{"compound": "am-InGaZnO₄", "system": "Zn atom (neighbours O at 1.92, 1.97 and 1.98 Å; H at 1.65 and 1.75 Å; nearest metal Zn at 2.95 Å; 1.65 Å from the defect) at an O vacancy holding two H (charge +1; as two H on metals; the missing O was bonded to 3 In and 1 Zn; nearest metals Zn at 1.7 Å, In at 2.3 Å, In at 2.3 Å, In at 2.5 Å and Zn at 3.0 Å)", "method": "HSE06 on r²SCAN geometries", "remark": "a learned potential made the glass; the structure isn't a minimum in HSE06; this form is never the stable one in HSE06", "net s spin on the atom (in its PAW sphere) [electrons]": -0.015, "net p spin on the atom (in its PAW sphere) [electrons]": 0.000, "net d spin on the atom (in its PAW sphere) [electrons]": 0.078}